First-principles data

compound  space group  theory  result
TlSr5I5  C2/m, #12  r²SCAN+rVV10  shortest Tl–Sr distance 3.13 angstrom; shortest Sr–I distance 3.34 angstrom
Nd2MoN4  Fddd, #70  r²SCAN  shortest Mo–N distance 1.86 angstrom; shortest Nd–N distance 2.44 angstrom
ScTi2Pd8  C2/m  r²SCAN  shortest Ti–Pd distance 2.61 angstrom; shortest Sc–Pd distance 2.75 angstrom
La6GeAs2Se3  C2/m  r²SCAN+rVV10  shortest La–Ge distance 3.02 angstrom; shortest La–As distance 3.03 angstrom; shortest La–Se distance 3.11 angstrom
SrMgSe2  R-3m  r²SCAN+rVV10  shortest Mg–Se distance 2.80 angstrom; shortest Sr–Se distance 3.06 angstrom
Cu2Al  Cmcm, #63  r²SCAN  shortest Cu–Al distance 2.52 angstrom
Zn4B2O7  C2, #5  r²SCAN  shortest B–O distance 1.26 angstrom; shortest Zn–O distance 1.82 angstrom
Mg2ZrFeRh4  P4/mmm, #123  r²SCAN  shortest Fe–Rh distance 2.65 angstrom; shortest Mg–Rh distance 2.65 angstrom; shortest Zr–Rh distance 2.73 angstrom